DFT results

At the DFT (PBEsol) level, ZrTiO<sub>4</sub> (zirconium titanate) (space group I4<sub>1</sub>/a) (remark: doubtful: the cell and its end members may not have kept one structure) shows an energy of mixing from ZrO2 and TiO2 in the P42/nmc structure of -54.73 meV/atom.